Calculated properties

- Si, complex of an oxygen interstitial defect and a lithium interstitial defect, charge +1, Cs symmetry, local vibrational mode: the highest of 4: r²SCAN fraction of the mode's kinetic energy localized on the defect's O atom 0.81, fraction of the mode's kinetic energy on a Si atom 1.65 Å from the defect's O atom (larger fraction of 2 such atoms) 0.10, mode KE fraction on one Si at 1.65 Å from defect O (lower of 2 values) 0.09, vibration angle of the defect's O atom from a ⟨111⟩ direction 0 deg